Computed values

* tetragonal La5AgIn4(101) slab (space group P4/mmm), 10.9 Å thick film: r2SCAN computed band gap 0.0 eV